compound & symmetry & system & theory & remark & result \\
\hline
amorphous Ga-Zn mixed oxide with a molar Ga-to-Zn ratio of 5:1 & - & Zn atom (bonded to 5 O; 3.88 Å from the defect) at an O vacancy holding one H (charge -1; as H on metal; the missing O was bonded to 3 Ga; nearest metals Ga at 1.6 Å, Ga at 2.1 Å, Ga at 2.2 Å, Zn at 3.2 Å and Ga at 3.6 Å) & DFT (r2SCAN) & not checked against measurements; a learned potential made the glass; metals trap two of the electrons; without the cell's charged background, about 0.2 eV higher per unit of positive charge; with the core hole its sign may differ & Zn 1s XPS binding energy shift (initial-state approximation) referenced to the mean of all Zn sites in the defect-free film -0.16 eV; Zn 1s binding energy shift without final-state effects, relative to the same atom in the absence of the defect -0.04 eV \\
β-Si$_{3}$N$_{4}$(0001) surface terminated with 6.0 NH$_{2}$ and 6.0 NH per nm² & - & band of the antisymmetric N-H stretch of weakly hydrogen-bonded NH2 bonded to Si (one mode per cell) at the reacting site after the step N-H* + Si(nPr)(OMe)3 → N-Si(nPr)(OMe)2* + MeOH, computational cell 1.5 nm² in area & DFT (PBEsol) & such values missed their lab check in r2SCAN+rVV10; the product may have lower forms & harmonic frequency ω 3502 cm⁻¹ \\
SiH$_{4}$* → SiH$_{3}$* + H* on Cl-precovered Ni/Si-terminated NiSi(111) (6.9 Cl/nm²) & - & slab area 1.16 × 10⁻¹⁴ cm² per cell & rev-vdW-DF2 & this method missed its lab check on clean surfaces' barriers & activation barrier relative to the adsorbed reactant 0.38 eV \\
C & No. 227 & platinum at a substitutional site (Pt$_{\mathrm{C}}$), charge -1, spin 3/2, about Td symmetry, nucleus: Pt with 4 C at 1.88 Å, part of the defect and with the most spin & r2SCAN on HSE06 geometries & - & local spin population from Voronoi analysis 0.852 electrons \\
a Si dangling bond (backed by three O) near the interface of SiO2 on Si0.75Ge0.25(110) strained to Si & - & 4.3 Å into the amorphous SiO2 from interface 2, total charge 0, reaction: Si-H + NH3 → Si-NH2 + H2 & r2SCAN+rVV10 & one path at one site in one model; an end point may not be fully relaxed; may include a change elsewhere in the stack; more than one step, with one saddle converged; the path dips below its start; the reactants have a lower arrangement; not checked against measurements & E$_{TS}$ − E$_{IS}$ 0.95 eV \\
the reaction (CH3)2NNH2* → CH3N(CH2)NH2* + H* on Mo(110) precovered with 10.7 F per nm² & - & 1.12 nm² cell & r2SCAN+rVV10//rev-vdW-DF2 & the same calculation in rev-vdW-DF2 missed its lab check on clean surfaces' barriers; the layer has a lower arrangement that the search missed; the barrier may be too high, as the path starts above the reactants' lowest state; the layer rearranges into a higher form than its reference, and a lower one may exist & ΔE$_{a}$,app (covered − clean), with gas-phase reference states 0.11 eV \\
Cu & No. 225 & cleavage through a sheet of S on Cu sites in the (100) plane, 3.92 S atoms/nm² (1 per 4 primitive surface cells), charge-neutral supercell, cleaved between atomic layers 1.79 Å apart & DFT (r2SCAN) & this method missed its lab check & change in relaxed cleavage energy per sulfur atom (energy of segregation from the crystal to the cleaved surface, negative means embrittlement) -1.45 eV; relative shift of the relaxed separation work from the pure-crystal value -26.2 % \\
cubic Y$_{2}$O$_{3}$ & No. 206 & calcium–germanium complex (Ca$_{\mathrm{Y}}$–Ge$_{\mathrm{Y}}$), charge +1, spin 1/2, on the Y site with 6 O at a mean 2.28 Å and the Y site with 6 O at a mean 2.28 Å, about C1 symmetry, nucleus: Y with 6 O at 2.19 to 2.43 Å, 2.29 Å from the atom with the most spin & hybrid DFT (HSE06) & - & local spin population from Voronoi analysis -0.007 electrons; s-orbital spin population in the atom's PAW sphere -0.001 electrons; spin-up minus spin-down p occupation in the atom's PAW sphere -0.005 electrons; d contribution to the site's PAW-sphere spin magnetisation -0.008 electrons; f-projected spin magnetization within the atom's PAW sphere 0.001 electrons \\
AlSb & No. 216 & [111] tensile deformation with full transverse and shear relaxation & DFT (r2SCAN) & - & minimum acoustic wave modulus ρv_min² (15% strain in tension) 14.8 GPa \\
Cu_Sc substitutional defect at the Al$_{3}$Sc(111)/Ti(0001) coincidence-lattice interface & - & solute coverage 1 atom per 0.87 nm², 1:4 coincidence cell, 0° rotation, Ti strained -1.6% and -1.6% & DFT (r2SCAN) & this method missed its lab check; an idealized interface, with no sites tried inside the Ti; the conductor would break within itself first & Rice-Wang embrittlement energy per solute atom, signed negative for embrittlers and positive for cohesion enhancers, solute ending up on the Al$_{3}$Sc fracture surface 0.69 eV; areal change in work of separation caused by the solute (negative if embrittling), solute on the Al$_{3}$Sc fracture surface 0.13 J/m2 \\
the third transition state in the aqueous cleavage of the Si-Si bond of Si(SiH3)2(OH)-SiH3 (a cluster model of silicon) by OH⁻ & - & 2 further explicit waters, etchant at 1 mol/L, associative path; at this point: H transfer & B3LYP-D4/C-PCM & - & Si–Si_LG distance (LG: leaving group) 3.997 Å; magnitude of the imaginary wavenumber 1057 cm⁻¹ \\
the aqueous cleavage of the Ga-O bond of GaCl2(H2O)-OGa(OH)2(H2O) (a cluster model of Ga2O3) by water & - & 3 further explicit waters, in pure water, hydrolysis & r2SCAN-D4/SMD//B3LYP-D4 & this method missed its lab check; the change with temperature is unreliable; the metal has fewer neighbors than in many solids, so may react far more easily than its film; the metal may hold too few waters; ωB97M-V's barriers on metals are below measured ones; forms with a further bridge, which can be much lower, were left out & base-10 logarithm of the per-bond Eyring rate (s⁻¹) in neat water at 80 °C 8.2; base-10 logarithm of the per-bond Eyring rate (s⁻¹) in neat water at 160 °C 8.0 \\